Calculated properties

compound	symmetry	system	method	remark	result
monoclinic hafnium dioxide	-	strontium on the hafnium site	hybrid DFT (HSE06)	this charge state isn't settled	nearest-neighbour Sr–O distance, charge state +2 2.30 Å; off-center displacement of Sr (charge state +2) 0.77 Å; nearest-neighbour Sr–O distance, charge state 0 2.26 Å; off-center displacement of Sr (charge state 0) 0.18 Å; nearest-neighbour Sr–O distance, charge state -2 2.26 Å; off-center displacement of Sr (charge state -2) 0.09 Å
rhombohedral barium titanium oxide	No. 160	strontium on the titanium site	DD-RSH-CAM	-	nearest-neighbour Sr–O distance, charge state 0 2.22 Å; off-center displacement of Sr (charge state 0) 0.12 Å; nearest-neighbour Sr–O distance, charge state -1 2.30 Å; off-center displacement of Sr (charge state -1) 0.12 Å; nearest-neighbour Sr–O distance, charge state -2 2.30 Å; off-center displacement of Sr (charge state -2) 0.15 Å
orthorhombic Si2ON2 (disilicon dinitride oxide)	No. 36	strontium on the silicon site	hybrid DFT (HSE06)	-	nearest-neighbour Sr–O distance, charge state +2 2.27 Å; off-center displacement of Sr (charge state +2) 2.48 Å; nearest-neighbour Sr–O distance, charge state -1 2.18 Å; off-center displacement of Sr (charge state -1) 1.98 Å; nearest-neighbour Sr–O distance, charge state -2 2.20 Å; off-center displacement of Sr (charge state -2) 0.90 Å
beta-Ga2O3	C2/m	Sr on Ga's site, on the 4i site with 6 O neighbours at a mean 2.00 Å	hybrid DFT (HSE06)	-	nearest-neighbour Sr–O distance, charge state +1 2.19 Å; off-center displacement of Sr (charge state +1) 0.19 Å; nearest-neighbour Sr–O distance, charge state 0 2.26 Å; off-center displacement of Sr (charge state 0) 0.31 Å; nearest-neighbour Sr–O distance, charge state -1 2.25 Å; off-center displacement of Sr (charge state -1) 0.22 Å